Simulation summary

[r²SCAN] Ba6 Ge2 O1 [P2_1/c]: average QTAIM charge of Ba = 1.06 e, average QTAIM charge of Ge = -2.18 e, average QTAIM charge of O = -1.49 e
[r²SCAN] Be3 Cu4 Sc2 [Fmmm]: average QTAIM charge of Sc = 1.53 e, average QTAIM charge of Cu = -1.22 e, average QTAIM charge of Be = 0.60 e
[r²SCAN] Mg1 Mn3 Pd4 [Fmmm]: average QTAIM charge of Mg = 1.59 e, average QTAIM charge of Mn = 0.75 e, average QTAIM charge of Pd = -0.96 e
[r²SCAN] Bi2 O7 Y2 [Fd-3m]: average QTAIM charge of Y = 2.29 e, average QTAIM charge of Bi = 2.20 e, average QTAIM charge of O = -1.28 e
[r²SCAN] Co1 Fe2 Si1 [Pmmm]: average QTAIM charge of Fe = 0.13 e, average QTAIM charge of Co = -0.33 e, average QTAIM charge of Si = 0.07 e
[r²SCAN] ordered Hf2.5Zr0.5N2 [C2/m]: average QTAIM charge of Hf = 1.22 e, average QTAIM charge of Zr = 1.94 e, average QTAIM charge of N = -2.00 e
[r²SCAN] Ca3Hf3TaN8 [R-3m]: average QTAIM charge of Ca = 1.47 e, average QTAIM charge of Hf = 2.39 e, average QTAIM charge of Ta = 2.54 e, average QTAIM charge of N = -1.77 e
[r²SCAN] Mg6 N1 Si2 [Fm-3m]: average QTAIM charge of Si = -3.04 e, average QTAIM charge of N = -2.55 e